Simulation summary

Task: estimate the evGW0@PBEsol result for InAl3P2Sb2 [P-4m2] (on the lattice of InGa3P2Sb2).
Answer: computed electronic band gap 1.72 eV

Task: estimate the PBE0-1/3 result for Sr2MnWO6 [I4/m, tetragonal] (remark: not the ground state).
Answer: computed electronic band gap 3.92 eV